Simulation summary

A neutral vacant Te site (next to 6 Ge) in Ge₂SbGaTe₅ (No. 156) (36 atoms/cell) was studied in rev-vdW-DF2, where its mean outward shift of the defect site's first shell of neighbours equals 0.016 Å and its largest shift of a host atom equals 0.209 Å.
A neutral vacant Zr site in HfZrCN (No. 160) (28 atoms/cell) was studied in GGA-PBE, where its mean outward shift of the defect site's first shell of neighbours equals 0.111 Å and its largest shift of a host atom equals 0.130 Å.
Neutral Se on the W site (next to 6 S) in W₂Mo₂S₇Se (No. 8) (24 atoms/cell) was studied in PBE+D3(BJ), where its mean outward shift of the defect site's first shell of neighbours equals 0.071 Å and its largest shift of a host atom equals 0.124 Å.
Within GGA-PBE, neutral Si on the Ge site (next to 4 Ge) in Si₃Ge₅ (No. 215) (32 atoms/cell) is found to have a mean outward shift of the defect site's first shell of neighbours of -0.044 Å and a largest shift of a host atom of 0.044 Å.
Within GGA-PBEsol, neutral Te on the Se site in Mn₃SeTe₂ (No. 164) (24 atoms/cell) is found to have a mean outward shift of the defect site's first shell of neighbours of 0.134 Å and a largest shift of a host atom of 0.134 Å.
Within GGA-PBE, a neutral vacant Sb site in Hf₆NiSb₂ (No. 157) (27 atoms/cell) is found to have a mean outward shift of the defect site's first shell of neighbours of -0.046 Å and a largest shift of a host atom of 0.090 Å.
Within GGA-PBE, a neutral vacant Sn site in Ge₄SnC₃ (No. 156) (32 atoms/cell) is found to have a mean outward shift of the defect site's first shell of neighbours of 0.010 Å and a largest shift of a host atom of 0.368 Å.
A neutral Te vacancy in wurtzite MgTe (P63mc) (36-atom cell) was studied in GGA-PBE, where its mean outward shift of the defect site's first shell of neighbours equals -0.358 Å and its largest shift of a host atom equals 0.565 Å.
Within GGA-PBE, a neutral vacant Au site (10-fold site) in Sc₃Au₃Ga₈ (No. 12) (28 atoms/cell) is found to have a mean outward shift of the defect site's first shell of neighbours of -0.138 Å and a largest shift of a host atom of 0.450 Å.
Within r²SCAN, a neutral Cd-on-Ca antisite in CaCdSi2O6 (C2/c) (40-atom cell) is found to have a mean outward shift of the defect site's first shell of neighbours of -0.031 Å and a largest shift of a host atom of 0.141 Å.
Within GGA-PBEsol, neutral Mo on the Al site (site 2 of 5) in WMoAl₁₀ (No. 149) (48 atoms/cell) is found to have a mean outward shift of the defect site's first shell of neighbours of 0.001 Å and a largest shift of a host atom of 0.030 Å.
Within r²SCAN, a neutral Ga-on-As antisite (site 6 of 7) in Ga4Al3As7 (R3m) (56-atom cell) is found to have a mean outward shift of the defect site's first shell of neighbours of 0.048 Å and a largest shift of a host atom of 0.093 Å.
Neutral Mg on the Cr site in spinel MgCr₂O₄ (28 atoms/cell) was studied in r²SCAN (remark: not the ground state), where its mean outward shift of the defect site's first shell of neighbours equals 0.066 Å and its largest shift of a host atom equals 0.084 Å.
Within GGA-PBE, a neutral vacant W site (next to 6 Mo and 2 W) in W₃Mo₅ (No. 47) (32 atoms/cell) is found to have a mean outward shift of the defect site's first shell of neighbours of -0.023 Å and a largest shift of a host atom of 0.034 Å.
A neutral Al-on-Sc antisite in Sc2AlGaN4 (P4/mmm) (32-atom cell) was studied in GGA-PBE, where its mean outward shift of the defect site's first shell of neighbours equals -0.084 Å and its largest shift of a host atom equals 0.144 Å.
Within r²SCAN, a neutral P vacancy (site 2 of 2) in Al3SbP2 (Cc) (36-atom cell) is found to have a mean outward shift of the defect site's first shell of neighbours of -0.153 Å and a largest shift of a host atom of 0.531 Å.
A neutral vacant Si site (site 5 of 9) in GeSi₉ (No. 8) (30 atoms/cell) was studied in r²SCAN, where its mean outward shift of the defect site's first shell of neighbours equals -0.158 Å and its largest shift of a host atom equals 0.264 Å.
Within GGA-PBEsol, a neutral Y-on-Sc antisite in YSc (P-6m2) (under -2.4% of biaxial strain in the (0001) plane, 36-atom cell) is found to have a mean outward shift of the defect site's first shell of neighbours of 0.040 Å and a largest shift of a host atom of 0.051 Å.
Within GGA-PBE, a neutral vacant Ba site in Ba₂ZrSnO₆ (No. 87) (30 atoms/cell) is found to have a mean outward shift of the defect site's first shell of neighbours of 0.066 Å and a largest shift of a host atom of 0.117 Å.
Within GGA-PBEsol, a neutral vacant Zn site (next to 3 Se and 1 Te) in Zn₂HgSeTe₂ (No. 156) (24 atoms/cell) is found to have a mean outward shift of the defect site's first shell of neighbours of -0.066 Å and a largest shift of a host atom of 0.226 Å.
A neutral vacant S site (site 1 of 4) in MgZn₃S₄ (No. 156) (32 atoms/cell) was studied in GGA-PBE, where its mean outward shift of the defect site's first shell of neighbours equals -0.173 Å and its largest shift of a host atom equals 0.881 Å.
Neutral Se on the Pd site in PdSe₂ (No. 205) (24 atoms/cell) was studied in GGA-PBE, where its mean outward shift of the defect site's first shell of neighbours equals 0.145 Å and its largest shift of a host atom equals 0.146 Å.
Within PBE+D3(BJ), neutral S on the Se site (site 2 of 2) in InGa₃Se₂S₂ (No. 156) (32 atoms/cell) is found to have a mean outward shift of the defect site's first shell of neighbours of -0.033 Å and a largest shift of a host atom of 0.033 Å.
A neutral vacant Se site (site 2 of 2) in Cd₅S₃Se₂ (No. 8) (30 atoms/cell) was studied in r²SCAN, where its mean outward shift of the defect site's first shell of neighbours equals -0.351 Å and its largest shift of a host atom equals 0.554 Å.
A neutral vacant Ni site in CoNiCu (No. 107) (27 atoms/cell) was studied in GGA-PBEsol, where its mean outward shift of the defect site's first shell of neighbours equals -0.028 Å and its largest shift of a host atom equals 0.057 Å.
Within GGA-PBEsol, a neutral Bi-on-Ga antisite (next to 3 Bi and 1 P) in InGa2P2Bi (P3m1) (24-atom cell) is found to have a mean outward shift of the defect site's first shell of neighbours of 0.279 Å and a largest shift of a host atom of 1.586 Å.
Within GGA-PBEsol, a neutral O vacancy in rutile HfO2 (P42/mnm) (24-atom cell) is found to have a mean outward shift of the defect site's first shell of neighbours of -0.015 Å and a largest shift of a host atom of 0.049 Å.
A neutral P-on-Ga antisite in CuAu-ordered Ga2PAs (P-4m2) (under +1% of biaxial strain in the (001) plane, 32-atom cell) was studied in GGA-PBE, where its mean outward shift of the defect site's first shell of neighbours equals 0.038 Å and its largest shift of a host atom equals 0.137 Å.
Within GGA-PBEsol, a neutral vacant Ga site (site 3 of 3) in InGaTe₂ (No. 6) (24 atoms/cell) is found to have a mean outward shift of the defect site's first shell of neighbours of -0.016 Å and a largest shift of a host atom of 0.167 Å.
Within GGA-PBE, neutral C on the N site in Ta₆CN₂ (No. 162) (27 atoms/cell) is found to have a mean outward shift of the defect site's first shell of neighbours of 0.001 Å and a largest shift of a host atom of 0.018 Å.
A neutral vacant F site in Rb₂IrF₆ (No. 164) (27 atoms/cell) was studied in GGA-PBE, where its mean outward shift of the defect site's first shell of neighbours equals 0.026 Å and its largest shift of a host atom equals 0.463 Å.
Within GGA-PBE, neutral C on the Si site (next to 1 C) in Si₇C (No. 215) (32 atoms/cell) is found to have a mean outward shift of the defect site's first shell of neighbours of -0.322 Å and a largest shift of a host atom of 0.322 Å.